1. monoclinic HfO2 (P21/c), Nb on Hf's site next to Sn on Hf's site, in its lowest form at each charge: HSE (remark: the supercell may bias an open shell's anisotropy; not checked against measurements) change in defect formation energy at -1.5% volumetric strain under hydrostatic deformation, charge state 0 -23 meV, change in defect formation energy at +1.5% volumetric strain under hydrostatic deformation, charge state 0 27 meV, ΔE_form (-2% biaxial strain, (001) plane, q = 0) -169 meV, ΔE_form (+2% biaxial strain, (001) plane, q = 0) 114 meV, formation energy relative to the unstrained crystal at -1% strain under [100] uniaxial stress, defect charge 0 -12 meV, formation energy relative to the unstrained crystal at +1% strain under [100] uniaxial stress, defect charge 0 13 meV